Formula, System, Functional, Remark, Result
short-circuited Ru(0001)/Pca2_1-Hf₀.₅Zr₀.₅O₂(111)/Ru(0001) heterostructure, "6 cation planes thick, ordered alloy, at -2% biaxial strain, hcp Ru strained to fit the film, abrupt single-domain model, polarization counted from cubic fluorite, planes counted from the interface that the polarization points away from", r²SCAN+rVV10, not checked against measurements, mean QTAIM charge of the cations in cation plane 1 2.58 e; mean QTAIM charge of the cations in cation plane 2 2.66 e; mean QTAIM charge of the cations in cation plane 3 2.67 e; mean QTAIM charge of the cations in cation plane 4 2.67 e; mean QTAIM charge of the cations in cation plane 5 2.66 e; mean QTAIM charge of the cations in cation plane 6 2.51 e
"shorted capacitor of (0001)-oriented wurtzite-type Al₀.₆₇Sc₀.₃₃N with (001)-oriented, NbO₂-terminated SrNbO₃ electrodes", "8 cation planes thick, ordered alloy with zigzag chains of the rarer cation, cubic perovskite SrNbO3 strained to fit the film, abrupt single-domain model, polarity named as it started, planes counted from the interface that the polarization points away from", r²SCAN+rVV10, "not checked against measurements; the film didn't stay uniform, so its phase and any polarization are only the starting ones", mean QTAIM charge of the cations in cation plane 1 2.22 e; mean QTAIM charge of the cations in cation plane 2 2.23 e; mean QTAIM charge of the cations in cation plane 3 2.22 e; mean QTAIM charge of the cations in cation plane 4 2.23 e; mean QTAIM charge of the cations in cation plane 5 2.23 e; mean QTAIM charge of the cations in cation plane 6 2.22 e
short-circuited capacitor of (001)-oriented monoclinic Hf₀.₅Zr₀.₅O₂ (space group P21/c) with (110)-oriented tungsten electrodes, "8 cation planes thick, ordered alloy, clamped to the polar phase's lattice, twofold axis a along the polar phase's long axis, bcc W strained to fit the film, abrupt single-domain model, planes counted from an interface, mean of both sides", r²SCAN+rVV10, not checked against measurements, mean QTAIM charge of the cations in cation plane 1 2.41 e; mean QTAIM charge of the cations in cation plane 2 2.66 e; mean QTAIM charge of the cations in cation plane 3 2.66 e; mean QTAIM charge of the cations in cation plane 4 2.66 e
(001)-oriented SrRuO₃/P4mm-BaTiO₃/SrRuO₃ heterostructure with SrO-terminated electrodes under short-circuit boundary conditions, "17 cation planes thick, ending in TiO2, cubic perovskite SrRuO3 strained to fit the film, abrupt single-domain model, with Zr in place of all the outermost cations at its top interface, polarized away from the top interface, planes counted from the interface that the polarization points away from", r²SCAN+rVV10, not checked against measurements, mean QTAIM charge of the cations in cation plane 1 2.62 e; mean QTAIM charge of the cations in cation plane 2 1.54 e; mean QTAIM charge of the cations in cation plane 3 2.31 e; mean QTAIM charge of the cations in cation plane 4 1.56 e; mean QTAIM charge of the cations in cation plane 5 2.30 e; mean QTAIM charge of the cations in cation plane 6 1.56 e
(001)-oriented SrRuO₃/P4mm-PbTiO₃/SrRuO₃ heterostructure with RuO₂-terminated electrodes under short-circuit boundary conditions, "17 cation planes with PbO outermost, ε_biaxial = -3%, SrRuO₃ (Pm-3m perovskite) strained to the film's in-plane cell, sharp-interface monodomain model, planes indexed across the film from the tail to the head of P", r²SCAN+rVV10, not checked against measurements, mean QTAIM charge of the cations in cation plane 1 1.46 e; mean QTAIM charge of the cations in cation plane 2 2.27 e; mean QTAIM charge of the cations in cation plane 3 1.43 e; mean QTAIM charge of the cations in cation plane 4 2.27 e; mean QTAIM charge of the cations in cation plane 5 1.43 e; mean QTAIM charge of the cations in cation plane 6 2.27 e
a shorted capacitor of polar (Pca21) Hf0.5Zr0.5O2 (001) between O-ended IrO2(100) electrodes, "8 cation planes thick, ordered alloy, rutile IrO2 strained to fit the film, abrupt single-domain model, polarization counted from cubic fluorite, polarized from bottom to top, with one O moved from the film's outermost layer into the electrode at the top interface, one per 79 Å², neutral cell, planes counted from the interface that the polarization points away from", r²SCAN+rVV10, not checked against measurements; an electrode reconstructed; the film became distorted at an interface, mean QTAIM charge of the cations in cation plane 1 2.65 e; mean QTAIM charge of the cations in cation plane 2 2.67 e; mean QTAIM charge of the cations in cation plane 3 2.67 e; mean QTAIM charge of the cations in cation plane 4 2.67 e; mean QTAIM charge of the cations in cation plane 5 2.67 e; mean QTAIM charge of the cations in cation plane 6 2.67 e
short-circuited Ta(111)/wurtzite Al₀.₆₇Sc₀.₃₃N(0001)/Ta(111) capacitor, "8 cation planes thick, ordered alloy with zigzag chains of the rarer cation, bcc Ta strained to fit the film, single domain, planes counted from the interface that the polarization points away from", r²SCAN+rVV10, not checked against measurements; the electrode is strained by up to 5.3%; an electrode reconstructed; an interface reacted, mean QTAIM charge of the cations in cation plane 1 2.20 e; mean QTAIM charge of the cations in cation plane 2 2.22 e; mean QTAIM charge of the cations in cation plane 3 2.23 e; mean QTAIM charge of the cations in cation plane 4 2.23 e; mean QTAIM charge of the cations in cation plane 5 2.23 e; mean QTAIM charge of the cations in cation plane 6 2.23 e
shorted ferroelectric capacitor of (001)-oriented Hf₀.₅Zr₀.₅O₂ (space group Pca2_1) with NiO₂-terminated LaNiO₃(001) electrodes, "8 cation planes thick, ordered alloy, cubic perovskite LaNiO3 strained to fit the film, abrupt single-domain model, polarization counted from cubic fluorite, planes counted from the interface that the polarization points away from", r²SCAN+rVV10, not checked against measurements; the electrode is strained by up to 6.2%; an electrode reconstructed, mean QTAIM charge of the cations in cation plane 1 2.66 e; mean QTAIM charge of the cations in cation plane 2 2.68 e; mean QTAIM charge of the cations in cation plane 3 2.67 e; mean QTAIM charge of the cations in cation plane 4 2.67 e; mean QTAIM charge of the cations in cation plane 5 2.67 e; mean QTAIM charge of the cations in cation plane 6 2.67 e
"MFM capacitor at 0 V (ferroelectric: tetragonal P4mm PbTiO₃ (001), both electrodes: Pt (001))", "17 cation planes thick, ending in TiO2, fcc Pt strained to fit the film, abrupt single-domain model, planes counted from the interface that the polarization points away from", r²SCAN+rVV10, not checked against measurements, mean QTAIM charge of the cations in cation plane 1 2.23 e; mean QTAIM charge of the cations in cation plane 2 1.44 e; mean QTAIM charge of the cations in cation plane 3 2.29 e; mean QTAIM charge of the cations in cation plane 4 1.43 e; mean QTAIM charge of the cations in cation plane 5 2.29 e; mean QTAIM charge of the cations in cation plane 6 1.43 e
short-circuited Pt(111)/wurtzite AlN(0001)/Pt(111) capacitor, "sharp-interface monodomain model, 6 cation planes numbered from tail to head of P, Pt (fcc, Fm-3m) strained to the film's in-plane cell", r²SCAN+rVV10, not checked against measurements; an electrode reconstructed, mean QTAIM charge of the cations in cation plane 1 2.40 e; mean QTAIM charge of the cations in cation plane 2 2.40 e; mean QTAIM charge of the cations in cation plane 3 2.40 e; mean QTAIM charge of the cations in cation plane 4 2.40 e; mean QTAIM charge of the cations in cation plane 5 2.40 e; mean QTAIM charge of the cations in cation plane 6 2.36 e
a shorted capacitor of polar (Pca21) Hf0.5Zr0.5O2 (001) between VN(110) electrodes, "8 cation planes thick, ordered alloy, rock-salt VN strained to fit the film, single domain, polarization counted from cubic fluorite, planes counted from the interface that the polarization points away from", r²SCAN+rVV10, not checked against measurements; the electrode is strained by up to 6.4%; an electrode reconstructed; an interface reacted, mean QTAIM charge of the cations in cation plane 1 2.59 e; mean QTAIM charge of the cations in cation plane 2 2.66 e; mean QTAIM charge of the cations in cation plane 3 2.67 e; mean QTAIM charge of the cations in cation plane 4 2.67 e; mean QTAIM charge of the cations in cation plane 5 2.67 e; mean QTAIM charge of the cations in cation plane 6 2.67 e
shorted capacitor of wurtzite Al0.67Sc0.33N (0001) on Pt(111) and under Ti-ended TiN(111), "8 cation planes thick, ordered alloy with zigzag chains of the rarer cation, fcc Pt and rock-salt TiN strained to fit the film, abrupt single-domain model, polarized away from the top interface, planes counted from the interface that the polarization points away from", r²SCAN+rVV10, not checked against measurements; the top electrode is strained by up to 5.6%, mean QTAIM charge of the cations in cation plane 1 2.15 e; mean QTAIM charge of the cations in cation plane 2 2.23 e; mean QTAIM charge of the cations in cation plane 3 2.23 e; mean QTAIM charge of the cations in cation plane 4 2.23 e; mean QTAIM charge of the cations in cation plane 5 2.23 e; mean QTAIM charge of the cations in cation plane 6 2.23 e
a shorted capacitor of wurtzite Al0.67Sc0.33N (0001) between Ti-ended TiN(111) electrodes, "10 cation planes thick, ordered alloy with zigzag chains of the rarer cation, rock-salt TiN strained to fit the film, abrupt single-domain model, planes counted from the interface that the polarization points away from", r²SCAN+rVV10, not checked against measurements; the electrode is strained by up to 5.6%, mean QTAIM charge of the cations in cation plane 1 2.15 e; mean QTAIM charge of the cations in cation plane 2 2.23 e; mean QTAIM charge of the cations in cation plane 3 2.23 e; mean QTAIM charge of the cations in cation plane 4 2.23 e; mean QTAIM charge of the cations in cation plane 5 2.23 e; mean QTAIM charge of the cations in cation plane 6 2.23 e
(001)-oriented SrMoO₃/P4mm-PbZr₀.₅Ti₀.₅O₃/SrMoO₃ heterostructure with SrO-terminated electrodes under short-circuit boundary conditions, "17 cation planes thick, ending in (Zr,Ti)O2, ordered alloy, cubic perovskite SrMoO3 strained to fit the film, abrupt single-domain model, planes counted from the interface that the polarization points away from", r²SCAN+rVV10, not checked against measurements, mean QTAIM charge of the cations in cation plane 1 2.45 e; mean QTAIM charge of the cations in cation plane 2 1.40 e; mean QTAIM charge of the cations in cation plane 3 2.47 e; mean QTAIM charge of the cations in cation plane 4 1.40 e; mean QTAIM charge of the cations in cation plane 5 2.47 e; mean QTAIM charge of the cations in cation plane 6 1.40 e
zero-bias junction of FE ZrO₂(001) (Pca2_1) with N-terminated WN(0001) on both sides, "ferroelectric thickness 8 cation layers, mismatch strain applied to NiAs-type WN, abrupt junctions, one domain, P referred to centrosymmetric cubic fluorite, layer 1 next to the electrode that P points away from", r²SCAN+rVV10, not checked against measurements; the electrode is strained by up to 6.8%; an electrode reconstructed, mean QTAIM charge of the cations in cation plane 1 2.65 e; mean QTAIM charge of the cations in cation plane 2 2.67 e; mean QTAIM charge of the cations in cation plane 3 2.67 e; mean QTAIM charge of the cations in cation plane 4 2.67 e; mean QTAIM charge of the cations in cation plane 5 2.68 e; mean QTAIM charge of the cations in cation plane 6 2.68 e
zero-bias junction of FE HfO₂(001) (Pca2_1) with N-terminated TaN(111) on both sides, "8 cation layers thick, rock-salt TaN strained to match the film, abrupt interfaces, single domain, polarization referenced to cubic fluorite, layers numbered from the interface the polarization points away from", r²SCAN+rVV10, not checked against measurements; an electrode reconstructed, mean QTAIM charge of the cations in cation plane 1 2.62 e; mean QTAIM charge of the cations in cation plane 2 2.65 e; mean QTAIM charge of the cations in cation plane 3 2.65 e; mean QTAIM charge of the cations in cation plane 4 2.65 e; mean QTAIM charge of the cations in cation plane 5 2.65 e; mean QTAIM charge of the cations in cation plane 6 2.66 e